Computed values

We ran rev-vdW-DF2//r2SCAN+rVV10 on the reaction Fe(hfac)2* → Fe vacancy + Fe(hfac)2(g) at a top Fe atom (originally bonded to 5 Cl) on FeCl2(10-14) facet (1.50 nm² slab cell) (remark: not checked against measurements; includes a rearrangement of the surface; its electronic state is in doubt; the vacancy's form may be peculiar to r2SCAN+rVV10) and found that its desorption energy of the etch product is 0.19 eV.
We ran rev-vdW-DF2//r2SCAN+rVV10 on the reaction YCl3(CH3CN)* + 3 H* (on O) → Y vacancy holding 3 H + YCl3(CH3CN)(g) at a top Y atom (originally bonded to 5 O) on (111)-oriented bixbyite Y2O3 with a clean surface (1.94 nm² slab cell) (remark: not checked against measurements; a state may be metastable) and found that its desorption energy of the etch product is 5.85 eV.
When the reaction Zr(NMe2)2* + 2 F* → Zr vacancy + ZrF2(NMe2)2(g) at a top Zr atom (originally bonded to 6 F) on β-ZrF4(-111) surface (1.80 nm² slab cell) is calculated with rev-vdW-DF2//r2SCAN+rVV10 (remark: not checked against measurements; a state may be metastable), the desorption energy of the etch product is 2.24 eV.
When the reaction MnBr* + Cl* → Mn vacancy + MnClBr(g) at a top Mn atom (originally bonded to 5 Cl) on MnCl2(10-14) (1.58 nm² cell) is calculated with rev-vdW-DF2//r2SCAN+rVV10 (remark: not checked against measurements), the desorption energy of the etch product is 2.32 eV.
When the reaction Ga(OiPr)3* + 3 H* (on O) → Ga vacancy holding 3 H + Ga(OiPr)3(g) at a top Ga atom (originally bonded to 3 O) on clean (010)-oriented β-Ga2O3 slab (1.37 nm² slab cell) is calculated with rev-vdW-DF2//r2SCAN+rVV10 (remark: not checked against measurements; the surface is metastable, as it has a lower form), the desorption energy of the etch product is 4.21 eV.
When the reaction Al(NH2)3* → Al vacancy + Al(NH2)3(g) at a top Al atom (originally bonded to 3 O and 3 F) on fluorinated alpha-Al2O3(0001), 15.3 F/nm² (1.37 nm² slab cell) is calculated with RPBE//r2SCAN+rVV10 (remark: not checked against measurements), the desorption energy of the etch product is 2.26 eV.
We ran rev-vdW-DF2//r2SCAN+rVV10 on the reaction GaI* + 2 F* → GaF2I(g) at the added Ga atom (originally bonded to 6 F) on GaF3(01-12) carrying one additional GaF3 formula unit (2.01 nm² slab cell) (remark: not checked against measurements) and found that its desorption energy of the etch product is 2.07 eV.
When the reaction ZrI2* + 2 F* → Zr vacancy + ZrF2I2(g) at a top Zr atom (originally bonded to 6 F; already out on the surface, 6.4 Å from its lattice site) on F-terminated m-ZrO2(-111) (18.0 F nm⁻²) (surface: rebuilt, cell area: 1.33 nm²) is calculated with r2SCAN+rVV10 (remark: not checked against measurements; a state may be metastable; the surface has many rebuilt forms, and lower ones may exist; the surface is metastable, as it has a lower form), the desorption energy of the etch product is 2.44 eV.
We ran rev-vdW-DF2//r2SCAN+rVV10 on the reaction Zn(acnac)2* → Zn vacancy + Zn(acnac)2(g) (acnac = 4-iminopent-2-en-2-olate) at a top Zn atom (originally bonded to 4 F and 1 O) on fluorine-passivated wurtzite ZnO(10-10) with 11.9 fluorine atoms per nm² (1.34 nm² slab cell) (remark: not checked against measurements; the surface is metastable, as it has a lower form) and found that its desorption energy of the etch product is 2.56 eV.
When the reaction Cu(NH3)* + Br* → Cu vacancy + CuBr(NH3)(g) at a top Cu atom (originally bonded to 3 Br) on CuBr(110) facet (1.78 nm² slab cell) is calculated with HSE06-D3(BJ)//r2SCAN+rVV10 (remark: not checked against measurements; the whole slab distorted, so it may not be the real surface), the desorption energy of the etch product is 2.24 eV.
When the reaction Zr(py)2* + 4 F* → Zr vacancy + ZrF4(py)2(g) (py = pyridine) at a top Zr atom (originally bonded to 6 F) on glassy ZrF4 (1.39 nm² slab cell) is calculated with rev-vdW-DF2//r2SCAN+rVV10 (remark: not checked against measurements; one site of one small amorphous model), the desorption energy of the etch product is 3.24 eV.
We ran ωB97M-V//r2SCAN+rVV10 on the reaction Al(dmae)* + 2 F* → Al vacancy + AlF2(dmae)(g) (dmae = 2-dimethylaminoethoxide) at a top Al atom (originally bonded to 6 F) on α-AlF3(01-12) at its sixfold site (1.92 nm² cell) (remark: not checked against measurements) and found that its desorption energy of the etch product is 5.62 eV.
We ran HSE06-D3(BJ)//r2SCAN+rVV10 on the reaction Ti(CH3COO)4* + 4 H* (on O) → Ti vacancy holding 4 H + Ti(CH3COO)4(g) at a top Ti atom (originally bonded to 5 O) on bare anatase TiO2 (101) slab (1.55 nm² slab cell) (remark: not checked against measurements; a state may be metastable; the last uptake includes an O atom's return to its site) and found that its desorption energy of the etch product is 4.05 eV.
We ran rev-vdW-DF2//r2SCAN+rVV10 on the reaction In(acnac)3* → In vacancy + In(acnac)3(g) (acnac = 4-iminopent-2-en-2-olate) at a top In atom (originally bonded to 6 F) on InF3(01-12) facet (1.17 nm² slab cell) (remark: not checked against measurements; a state may be metastable; crowded by its periodic images) and found that its desorption energy of the etch product is 3.26 eV.
We ran ωB97M-V//r2SCAN+rVV10 on the reaction Co(CH3CN)* + 2 Cl* → CoCl2(CH3CN)(g) at the added Co atom (originally bonded to 4 Cl) on CoCl2(10-14) with one added CoCl2 unit (1.49 nm² cell) (remark: not checked against measurements) and found that its desorption energy of the etch product is 2.10 eV.
When the reaction Ni(THF)* + 2 Cl* → NiCl2(THF)(g) at the added Ni atom (originally bonded to 4 Cl) on NiCl2(10-14) carrying one additional NiCl2 formula unit (1.44 nm² slab cell) is calculated with RPBE//r2SCAN+rVV10 (remark: not checked against measurements), the desorption energy of the etch product is 0.12 eV.